DFT results

| compound | symmetry | system | theory | remark | result |
|---|---|---|---|---|---|
| H2MoO3Cl2 | Pmn21 | Ta substituting for Mo, 1 in 4 | GW (G0W0@r2SCAN) | - | theoretical gap between filled and empty levels 2.405 eV |
| Ba2Cu2BiS5 | C2/m | (010) surface, 6.0 Å film | r2SCAN+D3(BJ)-ATM | - | density of states within about 0.2 eV of the Fermi level 0.500 states/eV per atom |
| VZn2CdGa3 | C2/m, monoclinic | - | PET-MAD-S 1.6 (machine-learned potential) | doubtful: the cell and its end members may not have kept one structure | energy of mixing from VZn3Ga3 and VCd3Ga3 in the R-3m structure 18.52 meV/atom |
| Ba4CuAu2 | C2/m, monoclinic | - | PET-OMat-S (machine-learned potential) | - | volume 40.7 Å³ per atom |
| LaScAgGa | F-43m, cubic | neutral silver monovacancy, supercell of 32 atoms | rMS-RPBEl | - | density of states within about 0.4 eV of the Fermi level 0.872 states/eV per atom |
| BeZnS2 | Pmn21 | (010) surface, 14.5 Å film | SCAN | - | electron affinity 2.91 eV |
| ZrS2I2 | C2/m, monoclinic | neutral zirconium monovacancy, supercell of 30 atoms | optB88-vdW | doubtful | net spin moment of the cell 0.467 μB; largest spin moment on one atom 0.236 μB |
| Rb2NiH4 | I4/mmm | (100) surface, 14.6 Å film | DFT-HSE06 | - | theoretical band gap 2.76 eV |
| FePtNi2 | I4/mmm, tetragonal | - | PET-OMat-S (machine-learned potential) | - | bulk modulus 179 GPa |
| HfAuN | I4/mmm, tetragonal | (100) facet, 5.8 Å thick film | optB88-vdW | doubtful: it includes the strain energy of another functional's geometry | surface energy 1.68 J/m² |
| CaScCuS3 | Cmcm, orthorhombic | - | DFT-r2SCAN | - | theoretical widest gap near the Fermi level 1.157 eV; theoretical gap between filled and empty levels 1.157 eV |
| Hf4Co7Si6 | Im-3m | Au substituting for Co (6-fold site), 1 in 14 | DFT-r2SCAN | - | lattice constant a 7.692 Å; mean distance from the doped site to its 6 nearest neighbours 2.601 Å; change in volume per atom 2.329 % |
| D019 Ti3Sn | P63/mmc | (0001) surface, 9.4 Å film | DFT-r2SCAN | - | surface energy 1.68 J/m² |
| RuPdGeSi | Pmn2_1, orthorhombic | (100) facet, 9.4 Å thick film | LAK | - | work function 4.58 eV |
| Cs3Au2Br | P4/mmm | (110) surface, 11.9 Å film | vdW-DF2 | - | theoretical smallest direct gap 2.070 eV |
| La2Ir | P-3m1, trigonal | neutral lanthanum self-interstitial, supercell of 27 atoms | DFT-r2SCAN | - | largest shift of a host atom 3.219 Å |
| FrAsH | C2/m, monoclinic | - | DFT-r2SCAN | - | lattice constant a 12.35 Å; lattice constant b 5.808 Å; lattice constant c 5.223 Å; density 5.307 g/cm³; mean distance to the nearest neighbour 2.088 Å; β of the conventional cell 92.48 ° |
| Co5Ga4Ge | P4/mmm | (101) surface, 11.1 Å film | DFT-PBEsol | - | density of states within about 0.2 eV of the Fermi level 0.668 states/eV per atom; spin polarisation near the Fermi level -5.18 %; largest spin moment on one atom 1.264 μB |
| Mo3VTe8 | P-6m2, hexagonal | - | r2SCAN+rVV10 | - | theoretical gap between filled and empty levels 0.129 eV |
| Y4Sc3 | I4/mmm | (110) surface, 12.1 Å film | DFT-r2SCAN | doubtful: it includes the strain energy of another functional's geometry | surface energy 1.08 J/m² |
| ZrTaCo4 | F-43m, cubic | iridium at the cobalt position, 1-in-16 replacement | AM05 | - | density of states within about 0.4 eV of the Fermi level 1.425 states/eV per atom; spin polarisation near the Fermi level -18.34 %; net spin moment of the cell 6.782 μB; largest spin moment on one atom 0.537 μB |
| MgHg3STe3 | Pm, monoclinic | - | DFT-PBEsol | - | mean distance from Hg to its 4 nearest neighbours 2.757 Å |
| Ti4Cu3O12 | Im-3, cubic | tungsten at the titanium position, 1-in-8 replacement | PBEsol+DMFT | - | largest lasting moment of a d shell in the paramagnet 0.511 μB; largest instantaneous moment of a d shell 0.882 μB |
| ScTiO | P4/nmm, tetragonal | (110) facet, 8.9 Å thick film | LDA+U | - | theoretical band gap 0.00 eV |
| HfTi2Cu3Ga3 | Amm2, orthorhombic | - | DFT-PBEsol | - | density of states within about 0.4 eV of the Fermi level 0.547 states/eV per atom; energy of mixing from HfCuGa and TiCuGa in the P-62m structure 4.710 meV/atom |
| V2Si2O7 | C2/m, monoclinic | gallium at the silicon position, 1-in-6 replacement | DFT-HSE06 | doubtful | theoretical widest gap near the Fermi level 1.424 eV |
| MnSnNi6 | Fm-3m, cubic | - | rSCAN | - | theoretical band gap 0.00 eV |
| InBi | P4/nmm, tetragonal | rhenium at the indium position, dopant: Re, 12.5% | DFT-PBEsol | - | mean distance from the doped site to its 12 nearest neighbours 3.289 Å; change in volume per atom -4.540 % |
| MnPdTe4 | C2/m, monoclinic | (010) facet, 6.0 Å thick film | DFT-PBEsol | - | mean distance to the nearest neighbour 2.613 Å; distance between the film's outermost nuclei 4.003 Å; shortest distance between two atoms 2.564 Å |
| In2Ga4P5As | P3m1, trigonal | lead at the gallium position (site 2 of 4), 1-in-16 replacement | sX-LDA | - | theoretical widest gap near the Fermi level 0.202 eV; theoretical gap between filled and empty levels 0.000 eV |
| Pd4Cu5 | Immm | - | PET-MAD-S 1.6 (machine-learned potential) | - | bulk modulus 152 GPa |
| Co3In2O8 | C2/m, monoclinic | (110) facet, 14.8 Å thick film | r2SCAN+rVV10 | - | magnetic moment 0.18 μB per atom |